DFT results

Calculations on NiPd2ZrGe2 [P-4m2, #115] with RPA@r2SCAN yield a formation enthalpy of -0.30 eV per atom. Calculations on a 2D slab of MoNbS4 with DFT (PBEsol) yield a formation enthalpy of -1.04 eV per atom.